{"formula": "bixbyite In2O3", "sg": "Ia-3", "case": "C on O's site next to Sn on In's site, charge 0, spin 1/2, on the In site with 6 O at a mean 2.18 Å, about C1 symmetry, nucleus: In with 5 O at 2.12 to 2.29 Å and 1 C at 2.40 Å, 2.4 Å from the atom with the most spin", "xc": "DD-PBE0 on HSE06 geometries", "e²Qq/h of ¹¹⁵In [MHz]": 148, "atomic spin population (Voronoi partitioning) [electrons]": 0.065}